Computed values

When Mg4SeTe3 in R3m (-0.8% biaxial strain in the (0001) plane) is calculated with PBEsol+D3, the energy difference ΔE with respect to the unstrained lattice is 0.817 meV per atom and the mean in-plane stress σ∥ (positive = tensile) is -0.534 GPa.
When chalcopyrite MgSiN2 (+4.5% strain along the [110] axis, no transverse cell relaxation) is calculated with PET-OMat-S (machine-learned potential), the energy difference ΔE with respect to the unstrained lattice is 19.89 meV per atom and the uniaxial tensile stress (negative in compression) is 12.61 GPa.
When TaNb3As2P2 in Cm ((001) plane strained biaxially by -3.6%, remaining dimensions unchanged) is calculated with HSE03+SOC, the energy difference ΔE with respect to the unstrained lattice is 63.03 meV per atom and the mean in-plane stress σ∥ (positive = tensile) is -18.67 GPa.
When In4Sb3P in Cm (+2% uniaxial strain along [001], other dimensions held) is calculated with DFT-PBEsol, the energy difference ΔE with respect to the unstrained lattice is 2.933 meV per atom and the uniaxial tensile stress (negative in compression) is 1.471 GPa.
When Ba4CaTe5 in I4/mmm (+0.8% (110) biaxial strain) is calculated with DFT-PBEsol, the energy difference ΔE with respect to the unstrained lattice is 1.348 meV per atom and the mean in-plane stress σ∥ (positive = tensile) is 0.661 GPa.
We ran DFT (LDA) on orthorhombic GeSe (uniaxial [010] strain of -0.5%) and found that its energy difference ΔE with respect to the unstrained lattice is 0.110 meV per atom and its uniaxial tensile stress (negative in compression) is -0.323 GPa.
We ran MACE-MPA-0 (machine-learned potential) on Heusler MnCo2Ge (+1.6% strain along the [111] axis, no transverse cell relaxation) and found that its energy difference ΔE with respect to the unstrained lattice is 3.276 meV per atom and its uniaxial tensile stress (negative in compression) is 5.392 GPa.
We ran r²SCAN+D3(BJ)-ATM on Cd2Zn3S3Se2 in Imm2 (+2% (010) biaxial strain) and found that its energy difference ΔE with respect to the unstrained lattice is 6.544 meV per atom and its mean in-plane stress σ∥ (positive = tensile) is 2.288 GPa.
When ReRh2 in Cmcm (+1% (010) biaxial strain) is calculated with SevenNet-0 (machine-learned potential), the energy difference ΔE with respect to the unstrained lattice is 1.731 meV per atom and the mean in-plane stress σ∥ (positive = tensile) is 2.025 GPa.
We ran DFT-PBEsol on GaAlNP in P3m1 (+4.5% uniaxial strain along [0001], other dimensions held) and found that its energy difference ΔE with respect to the unstrained lattice is 24.20 meV per atom and its uniaxial tensile stress (negative in compression) is 10.64 GPa.
When SnO in Pmn21 ([100], [001] shear strain component = +2.4%) is calculated with r²SCAN+rVV10, the energy difference ΔE with respect to the unstrained lattice is 0.984 meV per atom and the shear stress is 0.692 GPa.
When Rb2TiCl4Br2 in I4/mmm ((001) plane strained biaxially by +2.4%, remaining dimensions unchanged) is calculated with r²SCAN+rVV10, the energy difference ΔE with respect to the unstrained lattice is 3.664 meV per atom and the mean in-plane stress σ∥ (positive = tensile) is 0.805 GPa.
We ran r²SCAN+SOC on AgCuCdSiTe4 in I-4 (-1% (110) biaxial strain) and found that its energy difference ΔE with respect to the unstrained lattice is 1.497 meV per atom and its mean in-plane stress σ∥ (positive = tensile) is -0.814 GPa.
When hexagonal-diamond Ge in P63/mmc (+3% shear strain between [0001] and [11-20]) is calculated with GFN1-xTB (tight binding), the energy difference ΔE with respect to the unstrained lattice is 1.884 meV per atom and the shear stress is 0.824 GPa.
We ran PET-OMat-S (machine-learned potential) on Ga2PSb in P3m1 (+1% uniaxial strain along [1-100]) and found that its energy difference ΔE with respect to the unstrained lattice is 0.660 meV per atom and its uniaxial tensile stress (negative in compression) is 0.818 GPa.
When β-ZrSi (+2% (010) biaxial strain) is calculated with MACE-MPA-0 (machine-learned potential), the energy difference ΔE with respect to the unstrained lattice is 14.77 meV per atom and the mean in-plane stress σ∥ (positive = tensile) is 6.349 GPa.